Calculated properties

Compound & System & Functional & Remark & Result \\
\hline
N impurity at the bcc Mo Σ7 (321)[-111] symmetric tilt GB & solute coverage of one atom per 0.93 nm² & PBEsol & only its sign in r2SCAN was checked against measurements & Rice-Wang strengthening energy per solute atom (positive = strengthening, negative = embrittling), solute in its most stable site on either fracture surface -0.48 eV \\
substitutional Cl on Al sites at the RuAl(110)/TiN(111) interface (Ti-terminated TiN) & one solute per 1.64 nm² of interface, lattice-matched at 13:21 surface cells with a 11.3° twist, mismatch strain of 1.7% and -1.2% taken up by TiN & r²SCAN & this method missed its lab check; an idealized interface, with no sites tried inside the TiN; a lower, rearranged form isn't counted; the conductor would break within itself first & Rice-Wang embrittlement energy per solute atom, signed negative for embrittlers and positive for cohesion enhancers, solute ending up on the TiN fracture surface -3.56 eV; solute effect on work of separation, ΔW_sep per unit area, solute on the TiN cleavage surface -0.35 J m-2 \\
Bi at the Σ17(410)[001] STGB in fcc Cu & solute coverage of one atom per 0.79 nm² & PBEsol & only its sign in r2SCAN was checked against measurements & Rice-Wang strengthening energy per solute atom (positive = strengthening, negative = embrittling), solute left at its as-cleaved site -0.91 eV \\
Zr at the coincidence interface of Ru(0001) with β-Si3N4(0001) & one solute atom per 1.58 nm², matched at 25:3 surface cells, rotated by 30°, Si3N4 strained by 2.6% and 2.6% & r²SCAN & this method missed its lab check; an idealized interface, with no sites tried inside the Si3N4 & change in Griffith work of interfacial separation per solute atom (Rice-Wang, negative if embrittling), solute on the ruthenium fracture surface 0.86 eV; change in the Griffith work of interfacial separation due to the solute (solute on the Ru fracture surface) 0.09 J m-2 \\